{"compound": "TlMgCrF6", "space_group": "Ima2", "method": "r2SCAN+U", "hole effective mass along the a axis [m_e]": 9.9}
{"compound": "KBaPSe4", "space_group": "Pnma", "method": "r2SCAN+rVV10", "hole effective mass along [010] [m_e]": 0.38, "hole effective mass along the a axis [m_e]": 2.6, "hole effective mass along the c axis [m_e]": 5.0}
{"compound": "CsCa(NO2)3", "space_group": "R3", "method": "r2SCAN", "m_h* (ab plane) [m_e]": 13, "hole effective mass along the c axis [m_e]": 4.5}
{"compound": "Ca2SnGeSe4", "space_group": "P2/m", "method": "r2SCAN+rVV10", "m_h* at 14° from [101] [m_e]": 0.33, "hole effective mass along [010] [m_e]": 0.39, "m_h* at 15° from [10−1] [m_e]": 0.46}
{"compound": "Cs3Ge2Cl9", "space_group": "P3m1", "method": "r2SCAN+rVV10", "m_h* (ab plane) [m_e]": 1.6, "hole effective mass along the c axis [m_e]": 10}
{"compound": "NH4ScAs2O7", "space_group": "P2_1/c", "method": "r2SCAN", "hole effective mass at 2° from the c* axis [m_e]": 2.5, "hole effective mass along [010] [m_e]": 8.4, "m_h* (2° from a) [m_e]": 14}
{"compound": "AgHgSe", "space_group": "C2/m", "method": "r2SCAN+rVV10", "m_h* at 3° from [10−1] [m_e]": 0.25, "m_h* at 14° from [101] [m_e]": 0.83, "hole effective mass along [010] [m_e]": 1.8}
{"compound": "K2Ca2US6", "space_group": "C2/m", "method": "r2SCAN+rVV10", "hole effective mass along [010] [m_e]": 2.0, "hole effective mass at 10 degrees from the direction perpendicular to the bc plane [m_e]": 2.3, "effective mass of holes at 10° to the c-axis [m_e]": 5.6}